DFT results

Crystal	Functional	Result
antimony replacing silicon at site 2 (surrounded by 1 Ge and 3 Si) in atomic layer 3 of sample 4 of an amorphous Ti0.33(Si,Ge)0.67 contact on Si0.5Ge0.5	PET-MAD (a learned potential, unrelaxed)	energy change on segregation from the bulk -0.187 eV
In for Si in plane 5 (site 1, with 4 Si as neighbours) at a contact of amorphous Ti0.50Si0.50 on Si, sample 3	a tunnelling model on r2SCAN (VASP, relaxed, spin orbit: False)	log10(contact resistivity in ohm-cm²) -9.28
a Σ3(111) grain boundary in Mo with C in hole 1 and O in hole 3 and O for its tight atom	r2SCAN (CP2K, on a learned potential's structure)	area-specific resistance (ASR) 2.115 fΩ m²
Pb hop along O–Zn_Si–O at Si(001)/SiO2 (model B, site 8, Zn at the Si⁴⁺ position, θ(Si–O–Si) = 134°, 144°)	PET-MAD (a learned potential)	formation energy with respect to the atom in crystalline silicon -0.992 eV; migration barrier 1.13 eV